OsSbSe (space group P21/c), +2.4% biaxial strain in the (001) plane | LDA | hole conductivity effective mass (directional harmonic mean): 0.956 m_e | total energy per atom referenced to zero strain: 23.52 meV atom⁻¹ | mean in-plane stress (negative in compression): 7.689 GPa
Mg$_4$PbSiO$_8$ (space group F$\bar{4}$3m, #216) | SCAN | conduction-band effective mass: 0.28 m_e
C, 2D form, both in-plane lattice constants changed by -0.8% | WC (remark: without LO-TO splitting) | highest optical phonon frequency at Γ: 1637 1/cm
ordered PbHf$_{0.5}$Ti$_{0.5}$O$_3$ (space group Pmm2, #25), uniaxially strained by -0.75% along [010] | PBE | cell length a: 4.055 angstrom | unit-cell parameter b: 7.952 angstrom | c lattice constant: 4.316 angstrom | ρ: 8.791 g/cm^3 | mean distance to the closest neighbouring atom: 2.050 angstrom | smallest first-neighbour distance of titanium: 1.764 angstrom
Co2Ni3Si10 (space group Immm), +2% biaxial strain in the (001) plane | PET-OMat-S (machine-learned potential) | atomic volume: 13 A^3/atom
VBr$_2$ (space group P$\bar{3}$m1, #164) | LDA+U (remark: not the ground state) | atomic volume: 24 A^3/atom
pyrite CoS$_2$, 1.5 GPa | PBE | magnetic moment: 0.3 μ_B/atom; vs expt.: CoS2 (pyrite, Pa-3) at ambient pressure: saturation moment per atom = 0.27 μB
CoIr$_2$NiSi$_4$ (space group Pm, #6) | MS2 | mean density of states in a window of roughly ±0.2 eV centred on E$_F$: 0.289 states/eV per atom